Computed values

When the reaction aniline → C6H6N* + H* (by C-H scission) on clean C54-TiSi2(001) (1.57 nm² cell) is calculated with rev-vdW-DF2//r²SCAN+rVV10 (remark: not checked against measurements; the slab has a lower form), the reaction energy from the separated reactants to the adsorbed products is -1.30 eV. When the reaction [C4H9S]* + HfCl4 → Cl* + [C4H9S]HfCl3 at a full inhibitor layer of butanethiol (bound by BuSH + OH* → C4H9S* + H2O; 3.1 per nm²) on amorphous Ta2O5 with 4.7 OH/nm² (1.27 nm² cell) is calculated with optB88-vdW//r²SCAN+rVV10 (remark: not checked against measurements; in the adsorbed product the ligand only bridges to the surface; one patch of a glass that a learned potential made; the slab has a lower form), the reaction energy from the separated reactants to the adsorbed products is -0.97 eV. When CCHO* → CCO* + H* on Mo(321) is calculated with optB88-vdW//rev-vdW-DF2 (remark: not checked against measurements), the reaction energy relative to isolated adsorbed species, without coadsorbate interactions is -0.05 eV. When the surface reaction CHCHCHCCHCO(ads) + O(ads) → CCHCHCCHCO(ads) + OH(ads) on Ir(111) is calculated with optB88-vdW//rev-vdW-DF2 (remark: not checked against measurements), the reaction energy relative to isolated adsorbed species, without coadsorbate interactions is 0.30 eV. We ran r²SCAN+rVV10 on the reaction ethanedithiol → C2H5S2* + H* (by S-H scission, opening one of the surface's Si-O bonds; ethanedithiol = 1,2-ethanedithiol) on methylated amorphous SiO2 with 2.8 × 10¹⁴ Si-CH3/cm² and 1.4 × 10¹⁴ OH/cm² (SiOCH model) (1.45 nm² cell) (remark: not checked against measurements; one patch of a glass that a learned potential made; the slab may have a lower form) and found that its reaction energy from the separated reactants to the adsorbed products is -0.39 eV. When the surface reaction CH3CH(ads) + O(ads) → CH2CH(ads) + OH(ads) on Ru(10-15) is calculated with optB88-vdW//rev-vdW-DF2 (remark: not checked against measurements), the reaction energy relative to isolated adsorbed species, without coadsorbate interactions is 0.22 eV. We ran optB88-vdW//rev-vdW-DF2 on the reaction cyclo[CH2CH2CH2CHCH2CH2CHCH]* → cod* + H* on Al/Ir-terminated IrAl(110) (cod: 1,5-cyclooctadiene) (remark: not checked against measurements) and found that its reaction energy relative to isolated adsorbed species, without coadsorbate interactions is -0.47 eV. We ran RPBE//r²SCAN+rVV10 on the reaction BuSH → SBu* + H* (by S-H scission; BuSH = butanethiol) on clean tungsten (110) surface (1.13 nm² cell) (remark: not checked against measurements) and found that its reaction energy from the separated reactants to the adsorbed products is -2.27 eV. When cyclo[CH2CH2CH2CH2CHCH]_ads → cyclo[CH2CH2CH2CHCHCH]_ads + H_ads at the N/Ti-terminated TiN(100) surface is calculated with r²SCAN+rVV10//rev-vdW-DF2 (remark: not checked against measurements), the reaction energy relative to isolated adsorbed species, without coadsorbate interactions is 0.35 eV. We ran r²SCAN+rVV10//rev-vdW-DF2 on the surface reaction RhCl(CO)2(ads) + B(ads) → Rh(CO)2(ads) + BCl(ads) on Rh(111) (remark: this method puts whole depositions too far uphill; the slab's lower magnetic state isn't used) and found that its reaction energy relative to isolated adsorbed species, without coadsorbate interactions is -0.34 eV. When the elementary step *Al(N(CH3)2)2Cl → *Al(N(CH3)2)Cl + *N(CH3)2 over the Al–Sc-terminated Al3Sc (111) facet is calculated with optB88-vdW//rev-vdW-DF2 (remark: this method puts whole depositions too far uphill), the reaction energy relative to isolated adsorbed species, without coadsorbate interactions is 0.22 eV. When the reaction O-H* + Hf(NMe2)4 → O-Hf(NMe2)3* + HNMe2 (Hf(NMe2)4 = tetrakis(dimethylamido)hafnium) at a full inhibitor layer of butanethiol (bound by BuSH + OH* → C4H9S* + H2O; 3.3 per nm²), less one molecule per cell, on amorphous HfO2 with 6.7 OH/nm² (1.19 nm² cell) is calculated with r²SCAN+rVV10 (remark: not checked against measurements; one patch of a glass that a learned potential made; the separated products may be too high), the net reaction energy with reactants and products at infinite separation is -1.52 eV. We ran rev-vdW-DF2 on the reaction AlH2* → AlH* + H* on Al-terminated Al3Ta(110) (remark: this method puts whole depositions too far uphill) and found that its reaction energy relative to isolated adsorbed species, without coadsorbate interactions is 0.62 eV. When the Ru(CO)2_ads → Ru(CO)_ads + CO_ads step on the Ru/Si-terminated surface of CsCl-type RuSi(110) is calculated with optB88-vdW//rev-vdW-DF2 (remark: this method puts whole depositions too far uphill), the reaction energy relative to isolated adsorbed species, without coadsorbate interactions is 0.41 eV. When AlHCl* → AlH* + Cl* on the Al-terminated θ-CuAl2(001) surface is calculated with r²SCAN+rVV10//rev-vdW-DF2 (remark: this method puts whole depositions too far uphill), the reaction energy relative to isolated adsorbed species, without coadsorbate interactions is 0.12 eV. We ran rev-vdW-DF2 on the reaction Al(CH3CH(CH2)CH3)Cl2* → AlCl2* + CH3CH(CH2)CH3* on Al/Co-terminated CoAl(110) (remark: this method puts whole depositions too far uphill) and found that its reaction energy relative to isolated adsorbed species, without coadsorbate interactions is -0.21 eV. We ran optB88-vdW//rev-vdW-DF2 on the reaction Si2H6* → SiH3SiH2* + H* on Si-terminated tetragonal MoSi2(112) precovered with 4.0 N(CH3)2 per nm² (1.24 nm² cell) (remark: not checked against measurements) and found that its reaction energy relative to isolated adsorbed species, without coadsorbate interactions is -0.42 eV. When the reaction cyclo[C(CHCH3)CHCHCHCH]* → cyclo[C(CHCH3)CCHCHCH]* + H* on Ni/Si-terminated NiSi(111) is calculated with RPBE//rev-vdW-DF2 (remark: not checked against measurements), the reaction energy relative to isolated adsorbed species, without coadsorbate interactions is -0.21 eV. We ran rev-vdW-DF2//r²SCAN+rVV10 on the reaction H* + Br* → HBr(g) (recombinative desorption) at the two atoms of one dimer (Si-H and Ge-Br) on otherwise H-terminated Si(001)-(2×1) (2.36 nm² cell) (remark: not checked against measurements) and found that its E_rxn to fully separated products is 2.41 eV, its reaction energy, final state = products on the surface before desorption is 2.23 eV and its E_des (product) is 0.17 eV. We ran r²SCAN+rVV10 on the etch step (*Ge)(*Si)SiF2 + F2(g) → (*Ge)SiF3 + *SiF (F2 breaking the Si-Si back bond; once the site has reacted with 1 F2; Ge in place of one of the site's Si neighbours) on fluorine-passivated Si(100)-2×1 surface with one fluorine atom on each dimer atom (1.18 nm² cell) (remark: not checked against measurements) and found that its reaction energy ΔEr (product relative to isolated reactants) is -7.51 eV and its energy of reaction from isolated reactants to product at the most favorable site sampled is -7.86 eV. When the reaction [C4H9S]* + MoCl5 → Cl* + [C4H9S]MoCl4 at a full inhibitor layer of butanethiol (bound by BuSH + OH* → C4H9S* + H2O; 4.1 per nm²) on amorphous MoO3 with 4.1 OH per nm² (a model of molybdenum's native oxide) (1.46 nm² cell) is calculated with HSE06-D3(BJ)//r²SCAN+rVV10 (remark: not checked against measurements; one patch of a glass that a learned potential made), the net reaction energy with reactants and products at infinite separation is -0.12 eV. We ran rev-vdW-DF2 on Cl–H bond scission of HCl* to Cl* + H* over the Al/Rh termination of RhAl(110) (remark: not checked against measurements) and found that its reaction energy relative to isolated adsorbed species, without coadsorbate interactions is -1.51 eV. When the reaction of adsorbed MoO(NH2) to form adsorbed Mo(NH)(OH) at the molybdenum/nitrogen-terminated (001) face of beta-phase Mo2N is calculated with rev-vdW-DF2 (remark: this method puts whole depositions too far uphill), the reaction energy relative to isolated adsorbed species, without coadsorbate interactions is 0.60 eV. When the reaction Ta((CH3)3CN)(NH2)* → Ta((CH3)3CN)* + NH2* on N-terminated ε-TaN(10-11) is calculated with RPBE//rev-vdW-DF2 (remark: this method puts whole depositions too far uphill), the reaction energy relative to isolated adsorbed species, without coadsorbate interactions is 0.42 eV. When SiF2CH3(ads) → CH3(ads) + SiF2(ads) on IrSi(011) with Si termination, axes b < a < c is calculated with rev-vdW-DF2 (remark: not checked against measurements), the reaction energy relative to isolated adsorbed species, without coadsorbate interactions is -0.55 eV. We ran rev-vdW-DF2 on the SiI2CH2CHCH2* → CH2CHCH2* + SiI2* reaction on silicon-terminated MnP-type RhSi(011) (axes b < a < c) (remark: not checked against measurements) and found that its reaction energy relative to isolated adsorbed species, without coadsorbate interactions is -0.13 eV. We ran RPBE//r²SCAN+rVV10 on the reaction GeCl2(g) → GeCl2* (addition to dangling bonds; the Ge atom bridges the two sites) at the two atoms of one dimer (bare Ge and bare Ge) on clean Ge(001)-2×1 (2.56 nm² cell) (remark: not checked against measurements) and found that its ΔE_rxn from the separated reactants to the product is -0.41 eV. When the reaction CoCp(CO)2 → CoC7H5O2* (in which the surface's Si-N bond parts; CoCp(CO)2 = dicarbonyl(cyclopentadienyl)cobalt) on amorphous Si3N4 with 4.3 NH2 and 4.3 NH per 100 Å² of surface (1.16 nm² cell) is calculated with optB88-vdW//r²SCAN+rVV10 (remark: not checked against measurements; its edge-sharing tetrahedra may be unusually reactive; one patch of a glass that a learned potential made; the slab has a lower form), the E(adsorbed products) − E(separated reactants), with the surface annealed is -0.77 eV. When the etch step *Al + *NH2 + HBr(g) → *Al-Br + NH3(g) (HBr turning NH2 into NH3) on AlN(10-10), with one NH2 on each top Al and one H on each top N (0.93 nm² cell) is calculated with rev-vdW-DF2//r²SCAN+rVV10 (remark: not checked against measurements), the reaction energy ΔEr (free reactants → free products) is -0.81 eV and the rxn energy (sep. reactants → sep. products, best site found) is -0.92 eV. We ran r²SCAN+rVV10//rev-vdW-DF2 on the reaction SiF2I* → SiF2* + I* on Si-terminated NiSi2(111) (remark: not checked against measurements) and found that its reaction energy relative to isolated adsorbed species, without coadsorbate interactions is 0.09 eV. When the reaction SiH2I2 → SiH2I* + I* at a full inhibitor layer of butanethiol (bound by BuSH → C4H9S* + ½ H2; 6.1 per nm²) on clean copper (111) surface (1.48 nm² cell) is calculated with r²SCAN+rVV10 (remark: not checked against measurements; other bonds change too; the inhibitors move aside, over an unknown barrier), the reaction energy from the separated reactants to the adsorbed products is 1.69 eV. We ran rev-vdW-DF2 on CH3CHCH2* dissociation to CH3CHCH* + H* on the NiAl(110) surface exposing both Al and Ni (remark: not checked against measurements) and found that its reaction energy relative to isolated adsorbed species, without coadsorbate interactions is 0.09 eV.